a free-standing (111) film of 5 cation layers cut from monoclinic (P21/c) ZrO2, with 3 HCl taken up on each face per 49 Å² cell; r2SCAN+rVV10 (remark: not checked against measurements); surface energy (mean of both faces, relative to the crystal and free HCl at 0 K): 0.05 J/m2; excess energy over the bulk monoclinic (P21/c) polymorph and free HCl molecules at 0 K: 14.1 meV per cation; mean HCl uptake energy per molecule, relative to the adsorbate-free film (negative if downhill): -1.561 eV
vacuum-separated HfO2 (110) slab containing 6 cation planes and constructed from the tetragonal structure (space group P42/nmc), indexed on a 3.6 × 3.6 × 5.2 Å cell, with 4 H2O taken up on each face per 26 Å² cell; PBEsol on r2SCAN+rVV10 geometries (remark: the same calculation in r2SCAN+rVV10 missed its lab check); surface energy (mean of both faces, relative to the crystal and free H2O at 0 K): -1.22 J/m2
M-phase (P21/c) Hf0.5Zr0.5O2 (001) film with 6 layers of metal ions and vacuum on both sides, Hf and Zr in alternate planes, with 2 HCl taken up on each face per 27 Å² cell; r2SCAN on r2SCAN+rVV10 geometries (remark: not checked against measurements); surface energy (mean of both faces, relative to the crystal and free HCl at 0 K): -0.10 J/m2; excess energy over the bulk monoclinic (P21/c) polymorph and free HCl molecules at 0 K: -28.8 meV per cation; E(parent bulk) − E(monoclinic P21/c bulk): 0.3 meV per cation; mean HCl uptake energy per molecule, relative to the adsorbate-free film (negative if downhill): -1.474 eV